AlGa2As3 (space group #156) by GGA-PBEsol -> average volume per atom 22.8 Å³/atom
Ti5Nb (space group Pmmm), -1.2% biaxial strain in the (010) plane by LDA (VWN) -> electronic density of states near the Fermi level (within about 0.2 eV) 1.711 states/eV per atom
Na2ClF (space group P4/mmm) by r2SCANh -> computed min. direct gap 6.800 eV
ZrHfN2 (space group #187), +1% uniaxial strain along [1-100] by WC -> electronic density of states near the Fermi level (within about 0.2 eV) 0.260 states/eV per atom
SiMo4Ge7 (space group #6) by rev-vdW-DF2 -> average volume per atom 16.0 Å³/atom
Ga4PAsSb2 (space group #8), -1.6% biaxial strain in the (001) plane by GGA-PBEsol -> average volume per atom 24.2 Å³/atom
SnSi5C6 (space group #8), -3% biaxial strain in the (001) plane, other dimensions held by GGA-PBE -> nearest-neighbor distance averaged over all atoms 1.871 angstrom, minimum first-shell coordination distance d_min of C 1.829 angstrom, distance from C to its farthest first-shell neighbor 2.105 angstrom
Sc4CdZnO8 (space group #216), on the lattice of ZnCdIn4O8 by r²SCAN -> computed min. direct gap 3.343 eV